According to r2SCAN, Hf2Ni3Ru3Zr4 in I4/mmm, tetragonal (remark: doubtful: the cell and its end members may not have kept one structure) has an energy relative to the composition-weighted average of HfZr2Ru3 and HfZr2Ni3 in their P4/mmm forms of 46.27 meV per atom.